DFT results

compound & symmetry & case & method & remark & result \\
\hline
Hg2SiS4 & I-42m & (001) surface & r²SCAN+rVV10 & may be polar & surface energy γ 1.2 J m⁻² \\
Sc$_{2}$Pt$_{5}$Ga & Pbam, no. 55 & (041)-oriented surface & the study of adsorption in HSE06+D4 (starting from r²SCAN's structures) & - & HSE06-D4 adsorption energy of CO -1.67 eV \\